Crystal & Space group & System & Method & Result \\
\hline
trigonal Pt2 S3 Te1 & P3m1 & (0001) biaxial strain, ε∥ = +3%, ε⊥ = 0 & r²SCAN+D3(BJ) & electronic DOS in a window of about ±0.2 eV centered on the Fermi energy 0.108 states/eV per atom; energy difference ΔE with respect to the unstrained lattice 25.51 meV atom⁻¹; mean in-plane stress σ∥ (positive = tensile) 6.435 GPa \\
LaNi & R-3m & - & DFT (LDA) & electronic DOS in a window of about ±0.2 eV centered on the Fermi energy 1.184 states/eV per atom; mean Fermi velocity ⟨vF⟩ 2.470 10⁵ m/s \\